First-principles data

r²SCAN predicts that GaCo$_2$Sc [Fm$\bar{3}$m] has a nearest-neighbour Co–Ga distance of 2.58 angstrom and a nearest-neighbour Sc–Co distance of 2.58 angstrom.